Calculated properties

compound  space group  system  theory  remark  E$_{f}$ [eV per atom]  measured
PbBa  Cmcm, #63  -  PBEsol  -  -0.62  formation enthalpy = -36 kcal/mol (298 K)
CuZrSi$_{2}$  P4/nmm, #129  -  PET-MAD-S 1.6 (machine-learned potential)  -  -0.55  -
HInO$_{2}$  Pa$\bar{3}$, #205  Pa-3 starting geometry  LDA  -  -1.73  -
ordered Zr$_{0.25}$Ti$_{0.75}$O$_{2}$  P1, #1  -  PBE  -  -3.11  -
PtSeTe  P3m1  -  LDA  -  -0.42  -
Hg$_{3}$As$_{2}$  Pn$\bar{3}$m, #224  -  PET-MAD-S 1.6 (machine-learned potential)  -  0.37  -
monoclinic HfO$_{2}$  -  -  revPBE  doubtful: it includes the strain energy of another functional's geometry  -3.29  formation enthalpy = -1144.7 kJ/mol (monoclinic, 298 K)
MgNa$_{2}$F$_{4}$  I4/mmm, #139  -  PBE+D3(BJ)  -  -3.09  -
Nb$_{2}$ScKO$_{6}$  Amm2, #38  -  PW91  doubtful: it includes the strain energy of another functional's geometry  -2.67  -
In$_{3}$Au  I4/mmm, #139  -  MACE-MPA-0 (machine-learned potential)  -  -0.03  -
V$_{6}$CN$_{2}$  P312, #149  -  PBE  doubtful: it includes the strain energy of another functional's geometry  -0.84  -
NbTiSi$_{4}$  P2$_{1}$/m, #11  -  PBEsol  -  -0.58  -
GaB$_{3}$N$_{2}$Sb$_{2}$  Pmm2, #25  -  LDA+SOC  doubtful: it includes the strain energy of another functional's geometry  0.45  -
HfSc$_{2}$O$_{5}$  Cmc2$_{1}$, #36  -  PBEsol  -  -3.64  -
In2NCl  R3m  -  r2SCAN+D3(BJ)  doubtful: it includes the strain energy of another functional's geometry  -0.28  -
HgFe$_{4}$Mn$_{2}$Ge  R$\bar{3}$m, #166  -  SevenNet-l3i5 (machine-learned potential)  not the ground state; doubtful: it relaxed to a cell whose proportions differ from the given one's by over 8%  0.16  -
Pt$_{3}$TaS$_{6}$Te$_{2}$  P$\bar{6}$m2, #187  -  PBE+D3(BJ)  -  -0.24  -
CoHfSi$_{2}$  Pmmm, #47  -  r²SCAN  -  -0.27  -
NbTa$_{2}$C$_{3}$  I4/mmm, #139  -  PBE  -  -0.64  -
InAuF$_{4}$  Cmmm, #65  -  PBE+D3(BJ)  -  -1.62  -
Al$_{2}$BiLa$_{3}$O$_{9}$  P4/mmm, #123  -  PBE  doubtful: it includes the strain energy of another functional's geometry  -2.48  -
Zr$_{2}$AlKO$_{6}$  Amm2, #38  -  PBEsol  -  -2.86  -
barium calcium titanium oxide BaCaTi2O6  P4/mmm  -  PBEsol  -  -3.23  -
Nb$_{2}$BiAsS$_{4}$  P$\bar{3}$m1, #164  -  PET-OMAD-S (machine-learned potential)  -  -0.84  -
Cd3ZnSe4  Cm  -  PBE  -  -0.64  -
Tl$_{6}$NI$_{3}$  Fm$\bar{3}$m, #225  -  optB88-vdW  doubtful: it includes the strain energy of another functional's geometry  -0.09  -
Ag$_{3}$LaBa$_{2}$O$_{7}$  Pmmm, #47  -  r²SCAN  -  -1.78  -
WZrSi$_{2}$  Pmmm, #47  -  PBE  -  -0.14  -
CuAu$_{2}$LiSe$_{2}$  P$\bar{6}$m2, #187  -  PET-OMAD-S (machine-learned potential)  -  -0.09  -
ZnAgLuP$_{2}$  P3m1, #156  -  LDA  -  -0.66  -
InAgPdTi  F$\bar{4}$3m, #216  -  PBEsol  -  -0.24  -
Pb2ScBiO6  P4/mmm  -  SevenNet-0 (machine-learned potential)  -  -1.58  -